Calculated properties

| Compound | Symmetry | System | Functional | Remark | Result | experimental value |
|---|---|---|---|---|---|---|
| rhombohedral CaFe4O8 | R-3m, No. 166 | - | GGA-PBE | - | DOS within ~0.4 eV of E_F 0.611 states/eV per atom; spin polarization near the Fermi level -99.62 %; maximum site-projected spin moment 1.437 Bohr magnetons | - |
| wurtzite AlSb | P63mc | - | MACE-MPA-0 (machine-learned potential) | - | elastic stiffness c44 22.46 GPa; ν (Hill average) 0.297; empirically estimated Vickers hardness 3.664 GPa; longitudinal sound velocity v_l (polycrystalline) 4.510 km s⁻¹; transverse elastic wave velocity in the polycrystal 2.425 km s⁻¹; Θ_D (elastic) 259.6 K | AlSb (F-43m): Knoop hardness = 4 GPa, longitudinal speed of sound = 4.85 km/s (298 K), transverse speed of sound = 2.84 km/s; AlSb (zincblende, F-43m): Poisson's ratio = 0.33, Debye temperature = 292 K (300 K) |
| rhombohedral ZrMoSiN | R3m, No. 160 | - | MACE-MPA-0 (machine-learned potential) | - | formation energy per atom -0.6 eV atom⁻¹ | - |
| rhombohedral BaCdF2Cl2 | R-3m, No. 166 | - | PET-MAD-S 1.6 (machine-learned potential) | without LO-TO splitting | top zone-centre optical mode 255 cm⁻¹ | - |
| hexagonal ReB2 | - | - | PET-OMat-S (machine-learned potential) | without LO-TO splitting | top zone-centre optical mode 774 cm⁻¹ | - |
| orthorhombic Cu2FeSnS4 | Fmm2, No. 42 | biaxial ε_∥ = +3%, (001) plane | GGA-PBE | - | net magnetic moment μ 0.0 μB per atom | - |
| monoclinic ordered Ga0.875Al0.125P0.375As0.625 | Pm, No. 6 | - | PET-OMAD-S (machine-learned potential) | - | G_H 39.22 GPa; Young's modulus E in the Hill approximation 99.15 GPa | - |
| CuBiS2 | Pnma | - | HSE06 hybrid DFT | - | calculated band gap 1.3 eV | band gap = 1.65 eV |
| trigonal Ba3CoSi2O8 | P-3m1, No. 164 | - | PBE+U | - | atomic volume 15 Å³/atom | - |
| BiSb3Se4Te2 | - | ultrathin sheet, +0.8% in-plane biaxial strain | r²SCAN+rVV10 | - | ionization potential 5.9 eV | - |
| monoclinic TaVO5 | P21/m, No. 11 | shear strain of +6.75% between the [100] and [010] directions | SCAN | - | calculated direct gap E_g,dir 1.855 eV | - |
| orthorhombic Ga3As2Sb | Imm2, No. 44 | biaxial ε_∥ = -2%, (100) plane | GGA-PBE | - | energy difference ΔE with respect to the unstrained lattice 7.912 meV atom⁻¹; mean in-plane stress (negative in compression) -2.492 GPa | - |
| Ti3VC2N2 | Cm | -1.2% biaxial strain in the (001) plane | GGA-PBEsol | - | DOS within ~0.2 eV of E_F 0.408 states/eV per atom; energy difference ΔE with respect to the unstrained lattice 5.718 meV atom⁻¹; mean in-plane stress (negative in compression) -8.192 GPa | - |
| ScCu4In3O8 | C2/m | +0.8% biaxial strain in the (001) plane | GGA-PBE | - | a-axis length 11.92 Å; b-axis lattice constant 3.344 Å; c-axis lattice parameter 11.46 Å; ρ_calc 5.705 g/cc; ⟨d_NN⟩ 1.949 Å; min. Sc–1NN distance 2.143 Å | - |
| hexagonal CaCdGeP2 | P63mc, No. 186 | - | r2SCAN meta-GGA | - | lowest zone-center optical phonon frequency (negative if imaginary) 36.33 cm⁻¹ | - |
| trigonal ordered Sn0.8Ge0.2Se2 | P-3m1, No. 164 | - | PBE+D3(BJ) | - | formation energy per atom -0.3 eV atom⁻¹ | - |